We ran transition-state theory on PBEsol on a single Ru adatom on Rh(111) under 3% of biaxial tension (remark: not checked against measurements; functionals disagree on its spin) and found that its Γ_hop per path in the easiest direction at 25 °C is 16000 s⁻¹, its Γ_hop per path in the easiest direction at 100 °C is 790000 s⁻¹, its Γ_hop per path in the easiest direction at 250 °C is 6.9e+07 s⁻¹ and its Γ_hop per path in the easiest direction at 400 °C is 8.2e+08 s⁻¹.
We ran harmonic transition-state theory on rev-vdW-DF2 on the elementary step H2O* + Cl* → HCl* + OH* on Mo(111) (remark: this method missed its lab check on barriers; freeing the products takes more than this barrier; a lower minimum lies just before the saddle; only an estimate, as no saddle converged; a reactant or product has no intact minimum) and found that its log10(k_f/s⁻¹) at 200 °C, per site at unit coverages is -0.9, its log10(k_f/s⁻¹) at 300 °C, per site at unit coverages is 1.7 and its log10(k_f/s⁻¹) at 400 °C, per site at unit coverages is 3.5.
When an In atom (bonded to 5 O; 3.12 Å from the defect) at interstitial H (charge +1; as a hydroxyl; nearest metals In at 2.6 Å, In at 2.6 Å, Ga at 2.8 Å, Zn at 3.1 Å and In at 3.1 Å) in low-density amorphous InGaZnO4 (5.53 g/cm³) is calculated with LAK on r²SCAN geometries (remark: such values missed their lab check, which had only other elements; a learned potential made the glass; includes a lasting rearrangement of the glass), the C_Q (e²qQ/h) of ¹¹⁵In is -162 MHz.
When the reaction O-H* + HfCp(OMe)3 → O-Hf(C5H5)(OMe)2* + MeOH (HfCp(OMe)3 = (cyclopentadienyl)trimethoxohafnium) on amorphous TiO2 with 4.1 OH/nm² (1.46 nm² cell) is calculated with optB88-vdW//r²SCAN+rVV10 (remark: r2SCAN+rVV10 missed its lab check on barriers; one patch of a glass that a learned potential made), the E_a from the adsorbed state is 0.37 eV and the transition-state energy referenced to the reactants at infinite separation is -1.87 eV.
When the gas-phase dissociative electron attachment e⁻ + LiMe → Li⁻ + CH3 is calculated with PBE0-D3(BJ)//ωB97X-D3(BJ) (remark: not checked against measurements), the reaction threshold energy from thermochemistry at 0 K is 1.35 eV.
When the reaction Ti(N(CH3)2)4* → Ti(N(CH3)2)3* + N(CH3)2* on Si-terminated C54-TiSi2(111) is calculated with harmonic transition-state theory on RPBE//rev-vdW-DF2 (remark: the reactant is unbound in this method, so this means little), the log10 k_fwd (s⁻¹) at 200 °C is 10.3, the log10 k_fwd (s⁻¹) at 300 °C is 10.7 and the log10 k_fwd (s⁻¹) at 400 °C is 11.1.
We ran LAK on r²SCAN geometries on a Ga atom (bonded to 4 O; 3.83 Å from the defect) at an O vacancy (charge 0; the missing O was bonded to 1 Ga and 2 Zn; nearest metals Ga at 1.4 Å, Zn at 1.6 Å, Zn at 2.2 Å, Ga at 3.1 Å and Ga at 3.5 Å) in amorphous Ga-Zn oxide (Ga:Zn = 1:1) (remark: such values missed their lab check; a learned potential made the glass; the sign means little, as η is near 1) and found that its ⁷¹Ga quadrupolar coupling constant C_Q is 19.2 MHz.
When the etch step *ReF + *F → ReF2(g) (the Re is an adatom, and takes F from the terrace) on Re(0001) with 3.8 F per nm² on its terrace (1.05 nm² cell) is calculated with transition-state theory on r²SCAN+rVV10 (remark: not checked against measurements; the products lie above the transition state), the lg(k/s⁻¹) for passage over the barrier at 25 °C is 1.6, the lg(k/s⁻¹) for passage over the barrier at 250 °C is 6.5 and the lg(k/s⁻¹) for passage over the barrier at 600 °C is 9.1.
We ran LC-ωPBE-D3(BJ)/SMD//B3LYP-D4 on SiCl4 + H2O → HCl + SiCl3(OH) (in water) (undissociated molecules at 1 mol/L in pure water, no explicit solvent) (remark: checked against only a few measurements) and found that its change in Gibbs energy on reaction at 25 °C is -25.0 kJ mol⁻¹.
When the F-43m phase of GaAs with O-for-As substitution at 6.25% of the As positions (doping level 1.4×10²¹ cm⁻³) (periodic array of neutral dopants, at the undoped r2SCAN lattice, no spin-orbit coupling) is calculated with TASK on r²SCAN geometries (remark: not checked against measurements; its carriers are neither clearly free nor bound), the computed mean energy of the in-gap dopant band (VBM = 0) is 1.34 eV, the computed energy of the in-gap impurity band bottom with respect to the valence band edge is 0.40 eV, the computed E_max(in-gap impurity band) − E_v is 1.57 eV, the electron occupancy of the impurity band in the bandgap is 50 %, the O contribution to the impurity band in the band gap is 8 % and the weight on the first coordination shell of O of the impurity band (IB) within the bandgap is 36 %.
When gaseous Ir(C2H4)⁻ (singlet, anion of: (ethylene)iridium) is calculated with PBE0-D3(BJ)//ωB97X-D3(BJ) (remark: a ground state's spin is unsure), the singlet–triplet electronic energy gap (E_T − E_S) is 0.21 eV.
We ran RPBE//r²SCAN+rVV10 on initially bare Ru(0001), after adsorbing 15.9 S per nm² (0.76 nm² cell) (remark: a rebuilt layer, which a real surface needn't reach; r2SCAN+rVV10 missed its lab check on level shifts) and found that its work function is 4.83 eV and its change in work function from the unmodified surface is 0.03 eV.
When the pre-reaction complex for the gas-phase reaction MoOCl4 + Si(NH2)(OSiH3)3 → MoO(NHSi(OSiH3)3)Cl3 + HCl (singlet; second reactant: a molecular model of an amino group on oxide; surface modeled: silicon oxynitride) is calculated with ωB97X-D3(BJ), the entropy relative to the separated reactants at 298 K and 1 bar is -200.7 J/(mol K) and the sum of Hirshfeld charges on the atoms of the first reactant is 0.00 e.
We ran PBEsol on r²SCAN geometries on H interstitial at the (111) ISF in cubic ZnS (F-43m) (charge +1) (remark: not checked against measurements; the reference site may not be converged) and found that its minimum segregation energy over sites in the planar fault, for the side of the polar fault on which the defect has the lower energy, negative if bound to the fault is -0.066 eV.
When gaseous 4-MeC6H4NH2 (name: 4-methylaniline) is calculated with binary-encounter-Bethe (BEB) theory on Hartree-Fock orbitals with an ωB97M-V threshold (remark: not checked against measurements), the electron-impact TICS at 50 eV is 16.7 Å², the electron-impact TICS at 70 eV is 17.7 Å², the electron-impact TICS at 100 eV is 17.3 Å², the electron-impact TICS at 200 eV is 13.7 Å², the electron-impact TICS at 500 eV is 8.06 Å² and the electron-impact TICS at 1000 eV is 4.89 Å².
We ran r²SCAN+rVV10 on Ru replacing Sn in alpha-SnO (P4/nmm) (remark: the spin is unsure) and found that its number of singly occupied orbitals in the 0 charge state is 2 and its Ru site-projected magnetic moment inside the PAW augmentation sphere, defect charge 0 is 1.62 μ_B.